Ga26AlN27 in Fm-3m; r²SCANh; net magnetic moment: 0.0 μB/atom
NaInSn2 in P212121; HSE06 hybrid DFT; calculated least direct gap: 0.76 eV; calculated band gap with spin-orbit coupling: 0.40 eV